First-principles data

Task: estimate the DFT-PBEsol result for Rh₂Ge (Fm-3m).
Answer: shear elastic modulus 40 GPa and modulus of elasticity 113 GPa

Q: What does evGW0 give for Be2B2O5 (P21)?
A: The calculated bandgap energy is 11.9 eV.

In the lab, CuO (C2/c) shows a size of the birefringence of 0.54 (tenorite, single crystal) and a refractive index of 2.63 (tenorite, at 589 nm).
Q: What does r2SCAN+U with independent particles and r2SCAN+U's gap, at long wavelengths give for monoclinic CuO?
A: The IPA birefringence Δn(0) in the static limit is 0.395 and the static refractive index in the independent-particle approximation is 2.56.

Task: estimate the DFT-r2SCAN result for MgZn₂As₂ (P4₂/nmc).
Answer: total magnetic moment per atom 0.0 μB/atom